Calculated properties

Calculations on NbW (Cmmm) with r2SCAN meta-GGA yield a 4d-projected electron count per Nb site in the occupied bands of 4.3, an occupied Nb 4d band center relative to the Fermi level of -1.99 eV, a 5d-projected electron count per W site in the occupied bands of 4.9 and an occupied W 5d band center relative to the Fermi level of -2.18 eV.
Calculations on CsMg2In2Cl7 (R32) with r2SCAN+rVV10 yield a me* in the ab plane of 0.71 m_e.
As measured, AgGaP2Se6 (α, orthorhombic, Pbca) has a band gap of 2.6 eV. Calculations on AgGaP2Se6 (P-31c) with HSE06 hybrid DFT yield a computed Eg of 1.36 eV.
With r2SCAN shifted to the HSE06 gap, we obtain for Li4NBr (R-3m) a n(0) of 1.96, an optical dielectric constant of 3.85, a refractive index at a wavelength of 589 nm of 2.06, a static electronic birefringence of 0.065, a birefringence (λ = 589 nm) of 0.064 and an Abbe number of 13.
With r2SCAN meta-GGA, we obtain for Y2AgGa2 (P4/mbm) an imaginary part of the interband dielectric function at 0.5 eV of 50, an imaginary part of the interband dielectric function at 0.75 eV of 35, an imaginary part of the interband dielectric function at 1 eV of 36, an imaginary part of the interband dielectric function at 1.25 eV of 26, an imaginary part of the interband dielectric function at 1.5 eV of 24 and an imaginary part of the interband dielectric function at 2 eV of 14.
Calculations on K3Ag3HgCl8 (R-3m) with r2SCAN+rVV10 yield a convex hull distance ΔE_hull of 40 meV atom⁻¹, an atomization energy per atom of 2.89 eV/atom, a ρ_calc of 3.91 g/cm³ and a formation energy with SOC of -1.323 eV/atom.
With r2SCAN+rVV10, we obtain for La4IrPTe2 (P2/m) an unscreened free-electron (Drude) plasma energy of 2.10 eV, a lowest unscreened intraband plasma energy over electric-field directions of 1.61 eV, a lowest plasmon excitation energy of 0.99 eV, a width of the transparency window above the plasmon of 0.00 eV, a solar absorptance of an opaque sample of 66 % and a T_lum (film thickness 10 nm) of 41 %.
Calculations on Li3Pm2SmS6 (C2/m) with r2SCAN shifted to the HSE06 gap (remark: 4f levels left out) yield an absorption threshold for vertical transitions at α = 1 μm⁻¹ of 3.54 eV, a computed blueshift of the absorption onset from the bandgap of 0.87 eV, an absorption threshold for vertical transitions at α = 10 μm⁻¹ of 3.62 eV, an α at 589 nm (direct transitions only) of 0.00 per μm and a limiting efficiency of a 0.5-micrometre-thick solar cell based on the direct absorption spectrum of 0.8 %.
Calculations on Na5YMo4O16 (I41/a) with r2SCAN meta-GGA yield a G of 24.1 GPa, an E of 63.1 GPa, a ν of 0.31, a ρ_calc of 3.82 g/cm³, a K of 56.0 GPa and a universal anisotropy factor AU of 0.22.
With r2SCAN shifted to the HSE06 gap, we obtain for Ba2PaOsO8 (P-1) a n(0) of 2.12, an optical dielectric constant of 4.51, a refractive index at a wavelength of 589 nm of 3.56, a static electronic birefringence of 0.384, a birefringence (λ = 589 nm) of 3.347 and an absorption threshold for vertical transitions at α = 1 μm⁻¹ of 1.96 eV.
Calculations on GdMg (P4/mmm) with r2SCAN meta-GGA yield a minimum Gd–Mg interatomic distance of 3.33 Å.
With r2SCAN meta-GGA, we obtain for ErBiGeO5 (Pbca) an E_f of -2.42 eV/atom.